optB88-vdW//rev-vdW-DF2 gives the reaction Ru(acac)3* + H* → Ru(acac)2* + Hacac* on Ru/Si-terminated CsCl-type RuSi(110) (Hacac: acetylacetone (enol), acac: acetylacetonate) (remark: the same calculation in rev-vdW-DF2 missed its lab check; the path may rise further; only an estimate, as no saddle converged) an activation barrier from reactants adsorbed at infinite separation of 1.10 eV.

DD-PBE0 on HSE06 geometries predicts that Cu on Si's site in diamond cubic Si (Fd-3m) (charge 0, spin 1/2, about Cs symmetry, nucleus: Cu with 4 Si at 2.28 to 2.37 Å, part of the defect, 2.37 Å from the atom with the most spin) (remark: transition-metal guests' couplings missed their lab check; not the lowest state that a search found; not HSE06's ground state; may be spin-contaminated; sensitive to the k-mesh; rough, as it's sensitive to the k-mesh; the orbital term is left out, and may be large) has a ⁶³Cu anisotropic hyperfine constant b (A∥ = a + 2b) of -58.3 MHz.

PBEsol ΔSCF on r2SCAN+rVV10 geometries gives a P atom (in PH2; bonded to 2 H, and to 2 Si of the surface) of reacted PH3 (split into PH2 (on Si) and H (on Si)) on bare NiSi(010), in the setting Pnma, whose b is the shortest axis (coverage 0.89 per nm²) (remark: not checked against measurements; the thin slab distorts; the surface is metastable, as it has a lower form; other products may be lower) a P 2p3/2 binding energy shift relative to P bonded to 3 H in gas-phase PH$_{3}$, with the work function of the adsorbate-free surface added of -2.03 eV.

r2SCAN on r2SCAN+rVV10 geometries predicts that a C atom (in C9H15Pt; bonded to H, 2 C and Pt, and to Ru of the surface; C-C 1.46 to 1.48 Å, C-Pt 2.42 Å, C-surface Ru 2.24 Å; one of 2 alike) of the adsorbed product of the step Pt(MeCp)Me3 → C9H15Pt* + H* (Pt(MeCp)Me3 dissociates at a C-H bond of the ring's methyl) on clean Ru(0001) surface (coverage 0.99 per nm²) (remark: the product may have lower forms) has a ground-state QTAIM charge of C of -0.24 e, a net Bader charge of the core-ionized carbon atom, core-hole charge included of -1.22 e and an increase in the adsorbate's Bader electron population with the core hole (an overestimate of the charge transfer) of 0.78.

HSE06 + a hydrogenic model with r2SCAN's band mass predicts that Te at the P position (TeP) in InP (remark: this method missed its lab check) has a (+/0) CTL above the VBM of 1.42 eV and a (+/0) CTL below the CBM of 0.00 eV. In the lab, InP (F-43m) shows a defect level below the conduction band of 8 meV, or 0.008 eV (for Te, donor) and a defect level below the conduction band of 7 meV (for Te, donor).

HSE06 hybrid DFT gives an O vacancy holding one H in amorphous In-Ga-Zn oxide (In:Ga:Zn = 4:1:1) (mean over 3 sites with 2 In + 1 Ga + 1 Zn around the site) (remark: a learned potential made the glass; not checked against measurements; leaves out levels buried in the valence band; some of its traps are shallow in r2SCAN, and may ionise in a larger cell) an occupied Kohn–Sham defect level relative to the CBM, q = -1 of -0.79 eV.

binary-encounter-Bethe (BEB) theory on Hartree-Fock orbitals with an ωB97M-V threshold gives gaseous P(iPr)Cl2 (name: dichloro(isopropyl)phosphine) (remark: not checked against measurements) a peak electron-impact total ionization cross section (TICS) of 17.1 Å² and an electron energy E$_{max}$ at peak ionization cross section of 72 eV.

HSE06 hybrid DFT predicts that a native O interstitial (O$_\text{i}$) in monoclinic Ga$_{2}$O$_{3}$ (in its lowest form at each charge) (remark: the supercell may bias an open shell's anisotropy; not checked against measurements) has a min eig(P$_{ij}$), elastic dipole tensor, q = +1, E$_{F}$ − E$_{VBM}$ = 0 (positive for expansion) of 7.6 eV, an intermediate principal value of the elastic dipole tensor (positive = expansive) for charge state +1, Fermi level at the VBM of 10.3 eV and a most positive principal value of the elastic dipole tensor for charge state +1, Fermi level pinned at the VBM (positive for an expansive defect) of 14.9 eV.

HSE06 on r2SCAN geometries gives the intrinsic I$_{2}$ fault on the (0001) plane in AlN (P6$_{3}$mc) an electron potential energy discontinuity at the fault, positive if higher on the cation-face side of -0.574 eV.

r2SCAN+rVV10 gives H$_{2}$S/WC(0001) (W-terminated, clean) (coverage 1.14 per nm², intact) (remark: at best metastable, as a reacted form is lower in r2SCAN+rVV10) an E$_{def}$,surf of 0.08 eV, a deformation energy of the adsorbate of 0.03 eV, an adsorbate-slab interaction energy, excluding deformation energies of -1.39 eV, a nonlocal correlation contribution to the adsorption energy (dispersion) of -0.26 eV, an adsorption ΔZPE of 0.10 eV and a highest harmonic ν̃ of the adsorbate of 2388 1/cm.

HSE06 hybrid DFT gives an O vacancy in a stack of amorphous Al$_{2}$O$_{3}$ sandwiched between Mo(110) electrodes, with an excess of 6.2 O per nm² (8.2 Å from the electrode's outer plane at interface 1, in the amorphous Al2O3, at a site bonded to 3 Al, 8.9×10¹³ per cm²) (remark: one site in one model; only metastable here) a stable charge state for E$_{F}$ at the electrode Fermi level of 0.00 e, a Bader electrons gained by the electrode from the defect of -0.01 and a minimum Al–Al separation across the vacancy of 2.86 Å.

HSE06 hybrid DFT gives a single C atom adsorbed on a suspended 2H-WSe$_{2}$ monolayer (remark: the same atoms are lower as another defect; such sites, shapes and spins missed their lab check) a total magnetic moment (spin only) in charge state +2 of 0.0 Bohr magnetons, a nearest-neighbor C–Se distance in charge state +2 of 1.95 Å, a vertical height of C above the outermost atomic layer of the monolayer, charge state +2 of 0.21 Å, a Bader charge of C for the defect in charge state +2 of -0.89 e, a total magnetic moment (spin only) in charge state +1 of 1 Bohr magnetons and a nearest-neighbor C–Se distance in charge state +1 of 1.92 Å.